formula & symmetry & functional & remark & result \\
\hline
NpPd₈ & I4/mmm & r2SCAN & the magnetic order is undecided & magnetic moment per atom 0.00 μ_B/atom \\
(101)-oriented MgRhSi surface & Pnma & r2SCAN & - & surface energy γ 1.27 J m⁻² \\